Simulation summary

- Ba₂SrZr₃O₉ (space group #164): rigid-ion Morse (force field) bulk modulus B0 181 GPa
- TaVCo₆ (space group #187): SevenNet-l3i5 (machine-learned potential) bulk modulus B0 246 GPa
- SnGe (space group P63mc): PBEsol bulk modulus B0 53 GPa
- Mg4ZnSe5 (space group C2/m): PBE bulk modulus B0 63 GPa
- Ca2MoWO8 (space group I-4): PET-MAD-S 1.6 (machine-learned potential) bulk modulus B0 85 GPa
- ordered Zr₀.₅Ti₀.₅Ge (space group #123): PET-OMAD-S (machine-learned potential) bulk modulus B0 114 GPa
- W₇Cr (space group #12): GFN1-xTB (tight binding) bulk modulus B0 280 GPa
- Al5P2As3 (space group R3m): PET-OMat-S (machine-learned potential) bulk modulus B0 73 GPa